| crystal | space group | functional | specific surface energy [J/m²] |
|---|---|---|---|
| orthorhombic Ti2GeSi3(001) surface | Pmmn, No. 59 | r²SCAN | 1.44 |